{"compound": "reaction cymene* → cyclo[C(C(CH3)2)CHCHC(CH3)CHCH]* + H* on Ru(10-11)", "system": "cymene: p-cymene", "method": "r²SCAN+rVV10//rev-vdW-DF2", "remark": "the same calculation in rev-vdW-DF2 missed its lab check", "activation energy (E_a) relative to the adsorbed reactant state [eV]": 0.07, "E_TS relative to the gas-phase reactant [eV]": -3.39}